With optB88-vdW, we obtain for HfZrO4 in #14 (remark: doubtful: it includes the strain energy of another functional's geometry) an energy per atom referenced to the Pmmn structure of 12.56 meV atom⁻¹.
With PBE, we obtain for AgLi3Se2 in #166 (remark: doubtful) a me* of 0.19 m₀.
With PBE, we obtain for Ba2SrHf3O9 in #164 a ρ of 7.892 g/cm^3, a nearest-neighbor distance averaged over all atoms of 2.260 Å, a unit-cell parameter a of 5.914 Å, a c of 7.238 Å and an avg. NN distance at the Hf site (3 neighbors) of 2.089 Å.
Calculations on BeZn3Te4 in #160 with PBE yield a calculated direct gap Eg,dir of 1.708 eV.
Calculations on Au2Bi in #194 (under 0.5 GPa pressure) with PBE+D3 yield an electronic density of states near the Fermi level (within about 0.2 eV) of 0.370 states/eV per atom.
With PBE+D4, we obtain for FeB-type LaSi an electronic density of states near the Fermi level (within about 0.2 eV) of 0.828 states/eV per atom.
With PBEsol, we obtain for YTi4Cu3O12 in #204 (uniaxially strained by +1.6% along [111]) an electronic density of states near the Fermi level (within about 0.4 eV) of 0.211 states/eV per atom and a maximum atom-resolved spin moment of 0.427 Bohr magnetons.
With PBEsol, we obtain for Sn2PbSeTe2 in #156 a C44 of 49.76 GPa, a Poisson's ratio from the Hill-averaged bulk and shear moduli of 0.244, a vL (polycrystal) of 3.533 km/s, an aggregate shear-wave velocity VS of 2.057 km/s and a Debye temperature from elastic constants of 218.6 K.
Calculations on SnSTe in R3m with PBE+D3(BJ) yield an electronic density of states near the Fermi level (within about 0.2 eV) of 0.606 states/eV per atom and a mean magnitude of the group velocity on the Fermi surface of 6.360 10⁵ m/s.
Calculations on Hf3ZrO8 in Amm2 (-0.75% biaxial strain in the (001) plane) with PBE yield a unit-cell parameter a of 3.571 Å, a b of 7.139 Å, a c of 10.52 Å, a ρ of 9.348 g/cm^3, a nearest-neighbor distance averaged over all atoms of 2.059 Å and a minimum first-shell coordination distance d_min of O of 2.054 Å.
With PET-OMat-S (machine-learned potential), we obtain for Au2AgCu in #225 a softest optical mode frequency at q = 0 (negative if unstable) of 84.15 cm⁻¹.
Calculations on CoPtSi4 in P4/mmm with PET-OMat-S (machine-learned potential) (remark: without LO-TO splitting) yield a highest optical phonon frequency at Γ of 388 cm⁻¹.
Calculations on LiGaS2 in R3m with PBE (remark: without LO-TO splitting) yield a highest optical phonon frequency at Γ of 420 cm⁻¹.
Calculations on a freestanding sheet of ScSbSeTe2 with LAK (remark: doubtful) yield an IP of 6.17 eV.
With SevenNet-l3i5+D3(BJ) (machine-learned potential), we obtain for GeSi4C5 in #160 a bulk modulus B0 of 215 GPa.
Calculations on MgSnZn2O4 in #111 (uniaxially strained by +0.8% along [001]) with PBEsol yield a volume per atom of 13.5 A^3/atom.
With WC, we obtain for KCdSb in #129 ((001)-plane biaxial strain: +3%, cell clamped out of plane) a softest optical mode frequency at q = 0 (negative if unstable) of 38.35 cm⁻¹.
Calculations on V2TaMoP4 in #187 with PET-MAD-S 1.6 (machine-learned potential) yield a volume per atom of 14.2 A^3/atom.
Calculations on MgTaNbO6 in #102 ((001)-plane biaxial strain: +2.25%, cell clamped out of plane) with PBEsol yield a calculated direct gap Eg,dir of 2.380 eV.
Calculations on InSb in #123 (optimized from a Cmmm geometry) with PBE (remark: doubtful: it includes the strain energy of another functional's geometry) yield an E_f of 0.10 eV per atom. When InSb (F-43m) is measured, the formation enthalpy is -7.44 kcal/mol (298 K).
Calculations on SiC in Cm with PBE yield a ρ of 3.138 g/cm^3, a nearest-neighbor distance averaged over all atoms of 1.752 Å, a unit-cell parameter a of 10.97 Å, a b of 2.809 Å, a c of 4.538 Å and a conventional unit-cell parameter β of 114.4 °. When SiC (α (hexagonal), P63mc) is measured, the density is 3.217 g/cm³.
With PBEsol, we obtain for ScAlN2 in #156 (remark: doubtful) a me* of 0.80 m₀.
Calculations on La2YLuO6 in #6 (uniaxially strained by +3% along [100]) with PBE yield a volume per atom of 15.1 A^3/atom.
Calculations on CdI2-type MgI2 in #164 with HSE06@PBE yield a calculated band gap Eg of 4.44 eV.
Calculations on GeSnO4 in #31 with PBEsol0 yield a calculated direct gap Eg,dir of 3.793 eV.
Calculations on LaBiSc2O6 in #155 (constrained to the LaBiAl2O6 lattice) with PBEsol yield a nearest-neighbor distance averaged over all atoms of 1.997 Å and an avg. NN distance at the Sc site (6 neighbors) of 1.943 Å.
With GLLB-SC, we obtain for CdZn3S3Se in #156 a mh* (harmonic average over directions) of 0.404 m₀.
With LDA, we obtain for PtGe in F-43m an electronic density of states near the Fermi level (within about 0.2 eV) of 0.440 states/eV per atom and a mean magnitude of the group velocity on the Fermi surface of 9.099 10⁵ m/s.
With PBEsol, we obtain for Ge3Si5 in Amm2 an E_f of 0.01 eV per atom.
With PBE+U, we obtain for Mn6InO8 in #166 an E_f of -1.75 eV per atom.
Calculations on 2H Cu3Al martensite with r2SCAN yield an electronic density of states near the Fermi level (within about 0.2 eV) of 0.300 states/eV per atom and an energy per atom referenced to the Pmmm structure of -48.65 meV atom⁻¹.
With PBE+D3(BJ), we obtain for Ge5SiP6 in #8 (uniaxially strained by -1.2% along [100]) (remark: doubtful: the gap is so narrow that the bands may be inverted) a mh* (harmonic average over directions) of 0.224 m₀.